BeO (space group F-43m), (110) surface, 13.4 Å film / DFT-PBEsol / calculated smallest valence-to-conduction band gap at the same k-point 5.870 eV [observed: bulk BeO (P63mc): band gap 10.6 eV]
ZnO (space group I4/m) / GW (G0W0@PBEsol) / calculated smallest valence-to-conduction band gap at the same k-point 2.636 eV [observed: ZnO (P63mc): band gap 3.2 eV (300 K)]
AlHgSCl (space group P3m1), (11-20) surface, 9.1 Å thick film / DFT-HSE06 / calculated smallest valence-to-conduction band gap at the same k-point 2.502 eV
Mg3BN3 (space group P63/m), (0001) surface, 4.5 Å film / DFT-PBEsol / calculated smallest valence-to-conduction band gap at the same k-point 2.039 eV